PET-OMat-S (machine-learned potential) predicts that a two-dimensional (2D) nanosheet of Ge4TeSe3 has a mixing enthalpy ΔH_mix with respect to GeSe and GeTe in the same 2D structure of 8.637 meV per atom. PW91 predicts that a sheet of Ge4Te3Se (remark: doubtful: it includes the strain energy of another functional's geometry) has a mixing enthalpy ΔH_mix with respect to GeSe and GeTe in the same 2D structure of 7.515 meV per atom.